With r2SCAN, we obtain for RbK3Ga4H4 [Pm, #6] a ΔE_mix vs. R-3m KGaH and R-3m RbGaH of 2.101 meV per atom.